[Boltzmann equation in PET-OMat, on a structure that the potential relaxed and DFT didn't, with Li's mass set to 1] monoclinic Li4Co3Fe(PO4)4 in Pm, #6, temperature: 300, mass of: Li, mass: 1.0 (remark: without scattering by spins): κ_ph,b (300 K, BTE with an ML potential, modified mass for one atomic species) = 3.83 W/m-K, lattice thermal conductivity along the c axis at room temperature (BTE, machine-learning potential) with the atomic mass of one element changed = 2.42 W/m-K